formula; case; functional; remark; quadrupole coupling C_Q of ¹⁷O [MHz]; field-gradient asymmetry η
amorphous indium gallium zinc oxide with an atomic ratio of In:Ga:Zn = 1:1:4; "O atom (bonded to 2 Ga and 1 Zn; 2.91 Å from the defect) at an O vacancy holding one H (charge +1; as H on metal; the missing O was bonded to 2 Ga and 1 Zn; nearest metals Zn at 1.9 Å, Ga at 1.9 Å, Ga at 1.9 Å, Ga at 3.2 Å and Ga at 3.4 Å)"; r2SCAN; "such values missed their lab check; a learned potential made the glass"; 4.72; 0.55